formula & space group & system & method & remark & result \\
\hline
La4Bi2O9 & P1 & - & derived from AMSET without the carriers' screening of phonons (r2SCAN's bands fitted to HSE06's, with spin-orbit coupling), and from the phonons' Boltzmann equation (r2SCAN) & - & peak n-type ZT at 900 K with the lattice thermal conductivity scaled from 300 K 0.102 \\
tetragonal ZnNi$_{4}$La$_{2}$Si$_{3}$ & P4mm & - & r2SCAN & the magnetic order is undecided & total magnetic moment per atom 0.1 μB per atom \\
monoclinic Bi$_{3}$Sb$_{2}$Te$_{2}$ & C2/m & - & r2SCAN+rVV10 & - & current spin polarization (I$_{maj}$ − I$_{min}$)/(I$_{maj}$ + I$_{min}$) 0.00 %; rms Fermi velocity 6.55 10⁵ m/s; lowest Drude plasma frequency in any crystal direction 1.66 eV; ρ × λ 43.0 10⁻¹⁶ Ω m²; resistivity–mean free path product along the most favorable axis 29.2 10⁻¹⁶ Ω m²; resistivity times electron mean free path along the axis where the product is largest 102.7 10⁻¹⁶ Ω m² \\
ε-Ag3Sn & Pmmn & (001) surface & r2SCAN & - & work function Φ 4.3 eV \\